According to DFT-r2SCAN, monoclinic AgIn(SeO4)2 in C2/m, No. 12 (at 300 K) has a median speed (heat carriers along the worst direction) of 0.91 km/s and a median lifetime (heat carriers along the worst direction) of 1.7 ps.
At the DFT-r2SCAN level, HgGa4P4Se in R3m (at 300 K) shows a median speed (heat carriers along the best direction) of 1.8 km/s and a median lifetime (heat carriers along the best direction) of 11 ps.
According to r2SCAN+U, SrMnO2I in Cmcm (at 600 K) has a median speed (heat carriers along the best direction) of 3.4 km/s and a median lifetime (heat carriers along the best direction) of 0.97 ps.
At the r2SCAN+U level, MnBO3 in C2/c (at 300 K) shows a median speed (heat carriers along the best direction) of 3.2 km/s and a median lifetime (heat carriers along the best direction) of 5.4 ps.
At the r2SCAN+U+rVV10 level, CdI2-type TiCl2 (at 300 K) shows a median speed (heat carriers along the worst direction) of 1.2 km/s and a median lifetime (heat carriers along the worst direction) of 17 ps.
At the DFT-r2SCAN level, monoclinic MgZnSi2O6 in C2/c, No. 15 (at 600 K) shows a median speed (heat carriers along the best direction) of 2.9 km/s and a median lifetime (heat carriers along the best direction) of 1.8 ps.
At the r2SCAN+U+rVV10 level, trigonal HfVBr6 in P-31m, No. 162 (at 600 K) shows a median speed (heat carriers along the worst direction) of 0.80 km/s and a median lifetime (heat carriers along the worst direction) of 5.0 ps.
At the DFT-r2SCAN level, α-SrTa2O6 (at 300 K) shows a median speed (heat carriers along the best direction) of 2.3 km/s and a median lifetime (heat carriers along the best direction) of 5.9 ps.